DFT results

Within r2SCAN+D3(BJ), C₈O₄Te₂ (Pnnm) (+2% isotropic strain within the (001) plane) is found to have a volume of 16.7 Å³ per atom. Within AK13, 27H-carborundum (P3m1) (-0.5% isotropic strain within the (0001) plane) is found to have a calculated smallest direct gap of 3.803 eV. In the lab, unstrained SiC (cubic, F-43m) shows a smallest direct gap of 6.0 eV (300 K).